First-principles data

LAK predicts that substitutional Sb on the Sn site (SbSn) (site 1 of 2) in tetragonal SnGe (space group P-4m2, No. 115) (1 in 16) has a density of states within about 0.4 eV of the Fermi level of 0.145 states/eV per atom.
r2SCAN gives the (010) surface plane of monoclinic LaRhSi₂ (space group P2₁/m, No. 11) (8.2 Å film) a mean distance to the nearest neighbour of 2.545 Å, a distance between the film's outermost nuclei of 6.295 Å and a shortest distance between two atoms of 2.312 Å.
r2SCAN gives substitutional Pb on the Ga site (PbGa) (site 2 of 3) in trigonal ScIn₂Ga₃N₆ (space group P3m1, No. 156) (8.33% Pb) a lattice constant a of 3.389 Å, a lattice constant c of 16.39 Å, a mean distance from the doped site to its 4 nearest neighbours of 2.244 Å and a change in volume per atom of 2.350 %.
vdW-DF3-opt2 predicts that the (100) surface plane of tetragonal BaAg₂GaSn (space group P4/nmm, No. 129) (7.1 Å film) has a work function of 3.68 eV.
r2SCAN predicts that substitutional Ta on the Zr site (TaZr) in cubic ScZrRuFe (space group F-43m, No. 216) (1 in 8) has a lattice constant a of 6.343 Å, a mean distance from the doped site to its 8 nearest neighbours of 2.686 Å and a change in volume per atom of -0.762 %.
r2SCAN gives orthorhombic Zr₅In₃ (space group Cmmm, No. 65) a density of states within about 0.4 eV of the Fermi level of 0.902 states/eV per atom.
HSE06 gives the (0001) surface plane of rhombohedral AgCu₈ (space group R-3, No. 148) (12.5 Å film) a calculated band gap of 0.00 eV.
optB88-vdW predicts that substitutional Se on the In site (SeIn) in Bi2Te3-type In₂Te₃ (1 in 14) (remark: doubtful: it includes the strain energy of another functional's geometry) has a substitution energy of 1.12 eV.
HSE06 gives rhombohedral Na₂PbMnCl₆ (space group R3, No. 146) a lattice constant a of 6.970 Å and a lattice constant c of 18.74 Å.
r2SCAN predicts that the (001) surface plane of tetragonal Pt₈In (space group I4/mmm, No. 139) (5.9 Å film) has a mean distance to the nearest neighbour of 2.743 Å, a distance between the film's outermost nuclei of 4.490 Å and a shortest distance between two atoms of 2.719 Å.
r²SCAN+rVV10 predicts that monoclinic FeSeS (space group P2₁/c, No. 14) has a hole mass (harmonic mean over directions) of 0.813 m_e.
LDA gives monoclinic CoCr₂Te₄ (space group C2/m, No. 12) (remark: doubtful: it includes the strain energy of another functional's geometry) a formation energy of 0.07 eV per atom.
PET-OMAD-S (machine-learned potential) gives substitutional In on the Si site (InSi) (4-fold site) in orthorhombic SnSi₃CGe₃ (space group Amm2, No. 38) (1 in 12) a substitution energy of -0.73 eV.
PBEsol predicts that orthorhombic Mg₃IrCu (space group Cmcm, No. 63) has a lowest optical phonon at the zone centre (negative if imaginary) of 41.68 cm⁻¹.
r2SCAN predicts that orthorhombic Ti₂Au₂AlIn (space group Amm2, No. 38) has an elastic Debye temperature of 295.8 K.
MACE-MPA-0 (machine-learned potential) gives Ni2Pt2Al5Si3 (space group Fmm2) a volume of 15.6 Å³ per atom.